Crystal; Symmetry; Functional; Result
UAuGa; No. 194; GGA-PBEsol; lowest zone-centre optic mode frequency (negative when imaginary) 76.12 cm^-1
In₉SnBi₂; No. 123; PET-OMat-S (machine-learned potential); formation energy from the elements 0.00 eV per atom
AgIn2Cl7; R-3m; CAM-B3LYP; calculated Eg (direct) 4.687 eV
KTlBa2Br6; R3; GGA-PBEsol; atomic volume 41.3 Å^3/atom